crystal, case, theory, remark, result
clean W(110), "reaction C6H13F3NSi* → C3H4F3* + C3H9NSi* at a full inhibitor layer of (dimethylamino)dimethyl(3,3,3-trifluoropropyl)silane (bound by SiMe2(C2H4CF3)(NMe2) → SiC6H13NF3* + CH3*; 1.3 per nm²), lateral cell area: 1.48 nm²", transition-state theory on rev-vdW-DF2//r²SCAN+rVV10, "r2SCAN+rVV10 missed its lab check on layers' densities and losses; faster ways of decomposing weren't searched; the product can fall back, so it assumes a further step that takes 1 s; the products may lie far above their lowest places; with estimated vibrations", "lg(r_net / s⁻¹) per site, competing pathways excluded, T = 150 °C -1.0; lg(r_net / s⁻¹) per site, competing pathways excluded, T = 250 °C -0.8; lg(r_net / s⁻¹) per site, competing pathways excluded, T = 350 °C -0.7; lg(r_net / s⁻¹) per site, competing pathways excluded, T = 450 °C -0.7"
"chlorinated monoclinic HfO2(-111), with 2.3 terminal Cl and 6.9 bridging Cl per nm²", "reaction Cl* + RuO4 → RuO4Cl* (bound by one of its O in the place of that Cl), 1.31 nm² cell, gas at 10 Pa", transition-state theory on HSE06-D3(BJ)//r²SCAN+rVV10, "r2SCAN+rVV10 missed its lab check on sticking probabilities; includes the strain of a crowded layer; the product can fall back, so it assumes a further step that takes 1 s", "lg(r_net / s⁻¹) per site, competing pathways excluded, T = 150 °C -20.7; lg(r_net / s⁻¹) per site, competing pathways excluded, T = 250 °C -19.1; lg(r_net / s⁻¹) per site, competing pathways excluded, T = 350 °C -18.0; lg(r_net / s⁻¹) per site, competing pathways excluded, T = 450 °C -17.1"
clean Cu(111), "reaction CoCp(CO)2 → Co(C5H5)(CO)* + CO* (CoCp(CO)2 = dicarbonyl(cyclopentadienyl)cobalt) at a full inhibitor layer of butanethiol (bound by BuSH → C4H9S* + ½ H2; 6.1 per nm²), cell footprint 1.48 nm², gas pressure set to 10 Pa", transition-state theory on r²SCAN+rVV10, "not checked against measurements; from a constrained structure, not a true saddle; the final products' energy is unknown; the inhibitors move aside, over an unknown barrier; the top may be a constrained point on the way into the layer; with estimated vibrations", "lg(r_net / s⁻¹) per site, competing pathways excluded, T = 150 °C -59.5; lg(r_net / s⁻¹) per site, competing pathways excluded, T = 250 °C -48.3; lg(r_net / s⁻¹) per site, competing pathways excluded, T = 350 °C -40.6"
non-crystalline SiO2 with 4.1 surface OH groups per square nanometer, "reaction O-H* + NiCp2 → O-Ni(C5H5)* + CpH (NiCp2 = bis(cyclopentadienyl)nickel), cell footprint 1.45 nm², gas pressure set to 10 Pa", transition-state theory on HSE06-D3(BJ)//r²SCAN+rVV10, r2SCAN+rVV10 missed its lab check on sticking probabilities; one patch of a glass that a learned potential made; the adsorbed and transition states count from slightly different forms of the surface; the reference surface relaxed to a lower form; the slab has a lower form, "lg(r_net / s⁻¹) per site, competing pathways excluded, T = 150 °C -1.1; lg(r_net / s⁻¹) per site, competing pathways excluded, T = 250 °C -0.9; lg(r_net / s⁻¹) per site, competing pathways excluded, T = 350 °C -0.7; lg(r_net / s⁻¹) per site, competing pathways excluded, T = 450 °C -0.6"
TiN(100) (clean surface), "reaction C4H7O2* → C3H7* + CO2 at a full inhibitor layer of butanoic acid (bound by nPrCOOH → C4H7O2* + ½ H2; 5.6 per nm²), lateral cell area: 1.78 nm²", transition-state theory on rev-vdW-DF2//r²SCAN+rVV10, r2SCAN+rVV10 missed its lab check on layers' densities and losses; a higher saddle may lie on the way; faster ways of decomposing weren't searched; the loss may only thin the layer; with estimated vibrations, "lg(r_net / s⁻¹) per site, competing pathways excluded, T = 150 °C -22.9; lg(r_net / s⁻¹) per site, competing pathways excluded, T = 250 °C -16.0; lg(r_net / s⁻¹) per site, competing pathways excluded, T = 350 °C -11.3; lg(r_net / s⁻¹) per site, competing pathways excluded, T = 450 °C -7.9"
clean Ru(0001), "reaction Ru(EtCp)2 → C14H17Ru* + H* (by C-H scission; Ru(EtCp)2 = bis(ethylcyclopentadienyl)ruthenium) at a full inhibitor layer of 1-hexene (bound by BuCHCH2 → C6H11* + ½ H2; 4.4 per nm²), cell footprint 1.57 nm², gas pressure set to 10 Pa", transition-state theory on rev-vdW-DF2//r²SCAN+rVV10, not checked against measurements; assumes that the H is carried off; with estimated vibrations, "lg(r_net / s⁻¹) per site, competing pathways excluded, T = 150 °C -17.9; lg(r_net / s⁻¹) per site, competing pathways excluded, T = 250 °C -14.8; lg(r_net / s⁻¹) per site, competing pathways excluded, T = 350 °C -12.6"